Computed values

Sc substituting for Ga at the 180° domain wall on (10-10) in wurtzite GaN, zigzag-type IDB*, defect charge state 0, defect coverage of one per 99 Å² of wall by r2SCAN+rVV10 (remark: not checked against measurements) → binding energy of the defect to the domain wall, positive for attraction 0.123 eV, absolute energy difference between the two domains 0.000 eV
La-for-Hf substitution at the (100)-plane 180° ferroelectric domain wall in o-phase (Pca2_1) HfO<sub>2</sub>, wall without tetragonal-mode reversal or polar-layer shift, one q = -1 defect per 51 Å² of wall, located at (0, 0, 0) in the non-polar parent cell by r2SCAN on r2SCAN+rVV10 geometries (remark: not checked against measurements; the wall slides freely from some places; the fixed cell favours places midway through a step; uncorrected for its images' field, which can attract the wall) → binding energy of the defect to the domain wall, positive for attraction 0.185 eV
yttrium replacing hafnium paired with a vacancy of oxygen at the 180-degree domain wall on (100) in polar orthorhombic (Pca21) Hf<sub>0.5</sub>Zr<sub>0.5</sub>O<sub>2</sub>, tetragonal distortion pattern retained, polar layers in registry, alternating cation planes along [001], q = +1, defect pair at fractional coordinates (0, 0, 0) and (0.25, -0.25, -0.25) of the nonpolar parent, 3-coordinate O site, 51 Å² of wall per pair by LDA on r2SCAN+rVV10 geometries (remark: not checked against measurements; the wall slides freely from some places; the fixed cell favours places midway through a step; the wall is held partway through a step, so it depends on the defects' spacing; uncorrected for its images' field, which can attract the wall) → binding energy of the defect to the domain wall, positive for attraction 0.584 eV
Zr-for-Hf substitution at the (100)-plane 180° ferroelectric domain wall in o-phase (Pca2_1) Hf<sub>0.5</sub>Zr<sub>0.5</sub>O<sub>2</sub>, with the tetragonal pattern reversed and the polar layers in register, cations ordered in planes that alternate along c, charge 0, defect at (0, 0, 0) of the non-polar parent's cell, one defect per 51 Å² of wall by r2SCAN on r2SCAN+rVV10 geometries (remark: not checked against measurements) → binding energy of the defect to the domain wall, positive for attraction 0.034 eV, absolute energy difference between the two domains 0.000 eV
Si in place of Zr at the 180° domain wall on (010) in polar orthorhombic (Pca21) ZrO2, with the tetragonal pattern kept and the polar layers in register, charge 0, defect at (0, 0, 0) of the non-polar parent's cell, one defect per 54 Å² of wall by LDA on r2SCAN+rVV10 geometries (remark: not checked against measurements; the defect partly reverses its neighbours; the wall slides freely from some places; the wall is held partway through a step, so it depends on the defects' spacing) → binding energy of the defect to the domain wall, positive for attraction 0.846 eV
yttrium replacing zirconium paired with a vacancy of oxygen at the 180-degree domain wall on (010) in polar orthorhombic (Pca21) ZrO<sub>2</sub>, Pbca-like DW, reversed tetragonal mode, in-register polar layers, q = +1, pair at nonpolar parent positions (0, 0, 0) and (-0.25, -0.25, -0.25), O site (CN = 3), A<sub>DW</sub> = 54 Å² per pair by r2SCAN+rVV10 (remark: not checked against measurements; uncorrected for its images' field, which can attract the wall) → binding energy of the defect to the domain wall, positive for attraction -0.012 eV, absolute energy difference between the two domains 0.714 eV
F dopant on the O sublattice at the (100)-plane 180° domain wall in tetragonal PbTiO<sub>3</sub>, a and b locked to those of SrTiO<sub>3</sub>, defect with q = +1 at (0, 0.5, 0.5) (non-polar parent cell, fractional), A<sub>wall</sub> = 65 Å² per defect by HSE06 on r2SCAN+rVV10 geometries (remark: not checked against measurements; uncorrected for its images' field, which can attract the wall) → binding energy of the defect to the domain wall, positive for attraction 0.102 eV, absolute energy difference between the two domains 0.001 eV
aluminum replacing hafnium paired with a vacancy of oxygen at the 180-degree domain wall on (010) in polar orthorhombic (Pca21) HfO<sub>2</sub>, Pbca-like DW, reversed tetragonal mode, in-register polar layers, q = +1, pair at nonpolar parent positions (0, 0, 0) and (0.25, -0.25, -0.25), O site (CN = 3), A<sub>DW</sub> = 53 Å² per pair by r2SCAN on r2SCAN+rVV10 geometries (remark: not checked against measurements; uncorrected for its images' field, which can attract the wall) → binding energy of the defect to the domain wall, positive for attraction -0.004 eV, absolute energy difference between the two domains 0.710 eV
Fe substituting for Ga at the 180° domain wall on (10-10) in wurtzite GaN, zigzag-type IDB*, defect charge state 0, defect coverage of one per 99 Å² of wall by PBEsol on r2SCAN+rVV10 geometries (remark: not checked against measurements) → binding energy of the defect to the domain wall, positive for attraction 0.076 eV, absolute energy difference between the two domains 0.000 eV
Si-for-Hf substitution at the (100)-plane 180° ferroelectric domain wall in o-phase (Pca2_1) Hf<sub>0.5</sub>Zr<sub>0.5</sub>O<sub>2</sub>, tetragonal displacement pattern kept, in-register polar layers, alternating cation planes normal to c, defect charge state 0, fractional position (0, 0, 0) in the nonpolar parent structure, one defect for every 51 Å² of wall by HSE06 on r2SCAN+rVV10 geometries (remark: not checked against measurements; the defect partly reverses its neighbours; the wall slides freely from some places; the fixed cell favours places midway through a step; the wall is held partway through a step, so it depends on the defects' spacing) → binding energy of the defect to the domain wall, positive for attraction 0.259 eV
N in place of O at the 180° domain wall on (100) in polar orthorhombic (Pca21) Hf0.5Zr0.5O2, with the tetragonal pattern reversed and the polar layers in register, cations ordered in planes that alternate along c, charge -1, defect at (0.25, 0.75, 0.25) of the non-polar parent's cell, 3-fold O site, one defect per 51 Å² of wall by r2SCAN+rVV10 (remark: not checked against measurements; the wall doesn't stay at some places; uncorrected for its images' field, which can attract the wall) → binding energy of the defect to the domain wall, positive for attraction 0.041 eV
Lu in place of Al at the 180° domain wall on (11-20) in wurtzite AlN, the armchair inversion boundary, charge 0, one defect per 107 Å² of wall by HSE06 on r2SCAN+rVV10 geometries (remark: not checked against measurements) → binding energy of the defect to the domain wall, positive for attraction 0.025 eV, absolute energy difference between the two domains 0.000 eV
N substituting for O at a (11-20)-oriented 180° domain wall in R3c LiNbO<sub>3</sub>, Y wall, defect charge -1, fractional position (0.25, 0.625, 0.875) in the non-polar parent's rhombohedral cell, areal density one defect per 82 Å² by r2SCAN on r2SCAN+rVV10 geometries (remark: not checked against measurements; the two domains differ here, though by symmetry they shouldn't; uncorrected for its images' field, which can attract the wall) → binding energy of the defect to the domain wall, positive for attraction 0.185 eV, absolute energy difference between the two domains 0.036 eV
lanthanum replacing hafnium paired with a vacancy of oxygen at the 180-degree domain wall on (100) in polar orthorhombic (Pca21) Hf<sub>0.5</sub>Zr<sub>0.5</sub>O<sub>2</sub>, tetragonal displacement pattern reversed, zero shift between polar layers, layered cation ordering alternating along the c axis, defect pair with q = +1 at (0, 0, 0) and (0.25, -0.25, -0.25) in nonpolar parent coordinates, O site of coordination number 3, areal pair density 1/(51 Å²) on the wall by LDA on r2SCAN+rVV10 geometries (remark: not checked against measurements; the defect partly reverses its neighbours; the defect changes its form as the wall passes; a layer can be half reversed, so the wall's places are only nominal; the wall doesn't stay at some places; the wall slides freely from some places; uncorrected for its images' field, which can attract the wall) → binding energy of the defect to the domain wall, positive for attraction 0.759 eV
O vacancy at the 180° domain boundary on the (010) plane in polar Pca2₁ HfO<sub>2</sub>, 4-coordinate O site, defect at (0.25, 0.25, 0.25) of the nonpolar prototype cell, charge state +2, one per 53 Å² of a wall that preserves the tetragonal pattern and polar-layer registry by r2SCAN+rVV10 (remark: not checked against measurements; the wall slides freely from some places; uncorrected for its images' field, which can attract the wall) → binding energy of the defect to the domain wall, positive for attraction 0.793 eV
Nb substituting for Ga at the 180° domain wall on (21-30) in wurtzite GaN, IDB* model, kink interval 2½ cells, step mechanism: kink motion, charge: +2, wall area per defect: 87 Å² by HSE06 on r2SCAN+rVV10 geometries (remark: not checked against measurements; uncorrected for its images' field, which can attract the wall) → binding energy of the defect to the domain wall, positive for attraction 0.199 eV, absolute energy difference between the two domains 0.001 eV
a vacancy of N at the 180° domain wall on (11-20) in wurtzite AlN, the armchair inversion boundary, charge +1, one defect per 107 Å² of wall by HSE06 on r2SCAN+rVV10 geometries (remark: not checked against measurements; uncorrected for its images' field, which can attract the wall) → binding energy of the defect to the domain wall, positive for attraction 0.206 eV, absolute energy difference between the two domains 0.000 eV
Na_Pb defect at a head-to-tail 90° (101) domain wall in tetragonal PbTiO<sub>3</sub>, net defect charge -1, site x = 0, y = 0, z = 0 in the nonpolar parent's cell, 89 Å² of domain boundary per defect by r2SCAN+rVV10 (remark: not checked against measurements; the periodic cell distorts the wall's potential step; uncorrected for its images' field, which can attract the wall) → binding energy of the defect to the domain wall, positive for attraction 0.036 eV, absolute energy difference between the two domains 0.000 eV
wurtzite GaN with Sc on an Ga site and O on an N site, paired, at the 180° domain wall on (10-10), IDB* (zigzag) domain wall, defect charge +1, positions (0.333, 0.667, 0) and (0.333, 0.667, -0.5) in units of the non-polar parent lattice vectors, 99 Å² of wall per defect by HSE06 on r2SCAN+rVV10 geometries (remark: not checked against measurements; uncorrected for its images' field, which can attract the wall) → binding energy of the defect to the domain wall, positive for attraction -0.018 eV, absolute energy difference between the two domains 0.298 eV
Sc substituting for Al at the 180° domain wall on (21-30) in wurtzite AlN, +4% biaxial basal-plane strain, IDB* whose step shifts kinks spaced 2½ cells apart, defect in charge state 0, 83 Å² of boundary per defect by r2SCAN on r2SCAN+rVV10 geometries (remark: not checked against measurements) → binding energy of the defect to the domain wall, positive for attraction 0.150 eV, absolute energy difference between the two domains 0.000 eV